First-principles data

- Al₃Cu₂Ir₂Ru₃ [P-1, triclinic], neutral ruthenium vacancy defect (14-fold site), 30-atom cell: DFT-r2SCAN (remark: doubtful: the result may have an error that comes from the set-up or the analysis) mean outward displacement of first-shell atoms from the defect site -0.031 Å
- TaTiSr₂O₆ [Fm-3m, cubic], neutral titanium-on-tantalum antisite, 40-atom cell: DFT-r2SCAN mean outward displacement of first-shell atoms from the defect site 0.005 Å, maximum displacement of a host atom from its unrelaxed position 0.075 Å
- AlMo₂WN₄ [P3m1, trigonal], neutral nitrogen vacancy defect (next to 1 Mo and 3 W), 32-atom cell: DFT-r2SCAN mean outward displacement of first-shell atoms from the defect site -0.004 Å, maximum displacement of a host atom from its unrelaxed position 0.204 Å
- BiSO [I4/mmm, tetragonal], neutral bismuth vacancy defect, 30-atom cell: DFT-r2SCAN mean outward displacement of first-shell atoms from the defect site 0.232 Å, maximum displacement of a host atom from its unrelaxed position 0.246 Å
- Sc₄Mg₅Ca [P4/mmm, tetragonal], neutral magnesium vacancy defect (site 3 of 3), 40-atom cell: DFT-r2SCAN mean outward displacement of first-shell atoms from the defect site -0.087 Å, maximum displacement of a host atom from its unrelaxed position 0.195 Å
- V2Co3NiSi6 [R3m], neutral Co vacancy (site 3 of 3), 36-atom cell: DFT-r2SCAN mean outward displacement of first-shell atoms from the defect site -0.161 Å, maximum displacement of a host atom from its unrelaxed position 0.477 Å
- AgLa₂Si [P2₁/m, monoclinic], neutral lanthanum-on-silver antisite, 32-atom cell: DFT-r2SCAN mean outward displacement of first-shell atoms from the defect site -0.027 Å, maximum displacement of a host atom from its unrelaxed position 0.202 Å
- Ga₂BaSe₂Te₂ [Cccm, orthorhombic], neutral tellurium vacancy defect, 42-atom cell: DFT-r2SCAN mean outward displacement of first-shell atoms from the defect site -0.330 Å, maximum displacement of a host atom from its unrelaxed position 0.426 Å
- V₂TaSi₆ [C222, orthorhombic], neutral vanadium vacancy defect, 36-atom cell: DFT-r2SCAN mean outward displacement of first-shell atoms from the defect site -0.035 Å, maximum displacement of a host atom from its unrelaxed position 0.119 Å
- Heusler HfCu2Al [Fm-3m], neutral Cu vacancy, 32-atom cell: DFT-r2SCAN mean outward displacement of first-shell atoms from the defect site -0.088 Å, maximum displacement of a host atom from its unrelaxed position 0.201 Å
- Zn₃Pd₄Mg [P4/mmm, tetragonal], neutral palladium-on-magnesium antisite, 32-atom cell: DFT-r2SCAN mean outward displacement of first-shell atoms from the defect site -0.006 Å, maximum displacement of a host atom from its unrelaxed position 0.103 Å
- Ca₂SrTeO₆ [R-3, rhombohedral], neutral strontium vacancy defect, 40-atom cell: DFT-r2SCAN mean outward displacement of first-shell atoms from the defect site -0.021 Å, maximum displacement of a host atom from its unrelaxed position 1.329 Å
- Y₂NCl₃ [Pbcn, orthorhombic], neutral chlorine vacancy defect (3-fold site), 24-atom cell: DFT-r2SCAN mean outward displacement of first-shell atoms from the defect site -0.014 Å, maximum displacement of a host atom from its unrelaxed position 0.159 Å
- Pt3Pd4Au [C2/m], neutral Pt vacancy (next to 8 Pd and 4 Pt), 32-atom cell: DFT-r2SCAN mean outward displacement of first-shell atoms from the defect site -0.050 Å, maximum displacement of a host atom from its unrelaxed position 0.078 Å
- BiRh₂Ba₃O₉ [P-3m1, trigonal], neutral rhodium vacancy defect, 30-atom cell: DFT-r2SCAN mean outward displacement of first-shell atoms from the defect site 0.224 Å, maximum displacement of a host atom from its unrelaxed position 0.303 Å
- Co₄NbZr [F-43m, cubic], neutral zirconium-on-cobalt antisite, 24-atom cell: DFT-r2SCAN mean outward displacement of first-shell atoms from the defect site 0.089 Å, maximum displacement of a host atom from its unrelaxed position 0.112 Å
- GaTa₅B₂ [Fmmm, orthorhombic], neutral gallium-on-tantalum antisite (3-fold site), 32-atom cell: DFT-r2SCAN mean outward displacement of first-shell atoms from the defect site 0.058 Å, maximum displacement of a host atom from its unrelaxed position 0.155 Å
- BiBa₄P [P4/mmm, tetragonal], neutral bismuth-on-barium antisite, 24-atom cell: DFT-r2SCAN mean outward displacement of first-shell atoms from the defect site -0.182 Å, maximum displacement of a host atom from its unrelaxed position 0.865 Å
- CaLa2InO [P4/mmm], neutral In-on-La antisite, 30-atom cell: DFT-r2SCAN mean outward displacement of first-shell atoms from the defect site 0.129 Å, maximum displacement of a host atom from its unrelaxed position 0.156 Å
- Ag5Al7 [Pm], neutral Ag vacancy (site 2 of 5), 24-atom cell: DFT-r2SCAN mean outward displacement of first-shell atoms from the defect site -0.051 Å, maximum displacement of a host atom from its unrelaxed position 0.096 Å
- In2CuAu3Sn3 [P3m1], neutral In vacancy (4-fold site), 36-atom cell: DFT-r2SCAN mean outward displacement of first-shell atoms from the defect site 0.012 Å, maximum displacement of a host atom from its unrelaxed position 0.146 Å
- Cd5ZnS6 [R3], neutral Cd vacancy (site 3 of 3), 24-atom cell: DFT-r2SCAN mean outward displacement of first-shell atoms from the defect site -0.017 Å, maximum displacement of a host atom from its unrelaxed position 0.241 Å
- Pd₁₃Pt₂ [P-1, triclinic], neutral palladium vacancy defect (site 6 of 7), 30-atom cell: DFT-r2SCAN mean outward displacement of first-shell atoms from the defect site -0.047 Å, maximum displacement of a host atom from its unrelaxed position 0.072 Å
- W₃TaSSe₇ [Pm, monoclinic], neutral selenium vacancy defect (site 2 of 7), 24-atom cell: r²SCAN+rVV10 mean outward displacement of first-shell atoms from the defect site -0.178 Å, maximum displacement of a host atom from its unrelaxed position 0.215 Å
- WTaGeSi₃ [P4mm, tetragonal], neutral tungsten-on-tantalum antisite, 24-atom cell: DFT-r2SCAN mean outward displacement of first-shell atoms from the defect site -0.020 Å, maximum displacement of a host atom from its unrelaxed position 0.029 Å
- Sr₄P₂ClBr [P2/m, monoclinic], neutral phosphorus vacancy defect (site 1 of 2), 32-atom cell: DFT-r2SCAN mean outward displacement of first-shell atoms from the defect site 0.075 Å, maximum displacement of a host atom from its unrelaxed position 0.075 Å
- Mo₅Sc [Cmmm, orthorhombic], neutral scandium vacancy defect, 36-atom cell: DFT-r2SCAN mean outward displacement of first-shell atoms from the defect site -0.051 Å, maximum displacement of a host atom from its unrelaxed position 0.085 Å
- GaCuPdY₃Mg₃ [P3, trigonal], neutral gallium-on-magnesium antisite, 27-atom cell: DFT-r2SCAN mean outward displacement of first-shell atoms from the defect site -0.050 Å, maximum displacement of a host atom from its unrelaxed position 0.120 Å
- MgRh4NiIn2 [P4/mmm], neutral Rh-on-Ni antisite, 32-atom cell: DFT-r2SCAN mean outward displacement of first-shell atoms from the defect site 0.045 Å, maximum displacement of a host atom from its unrelaxed position 0.046 Å
- In₂Sc₆N [Fm-3m, cubic], neutral nitrogen vacancy defect, 36-atom cell: DFT-r2SCAN mean outward displacement of first-shell atoms from the defect site 0.040 Å, maximum displacement of a host atom from its unrelaxed position 0.040 Å
- KNaSr2Br6 [R3], neutral Br vacancy (site 2 of 2), 30-atom cell: DFT-HSE06 mean outward displacement of first-shell atoms from the defect site -0.117 Å, maximum displacement of a host atom from its unrelaxed position 0.265 Å
- In₂Ag₅Au [Pbam, orthorhombic], neutral gold vacancy defect, 32-atom cell: DFT-r2SCAN mean outward displacement of first-shell atoms from the defect site -0.044 Å, maximum displacement of a host atom from its unrelaxed position 0.103 Å